Ba3In2Ge4 [C2/m, #12] / WC / density of states N(E) averaged over approximately EF ± 0.2 eV 0.120 states/eV per atom
AlMo3 [Fm-3m, #225] / PBEsol / frequency of the lowest Γ-point optical mode (negative values denote imaginary frequencies) 171.0 cm^-1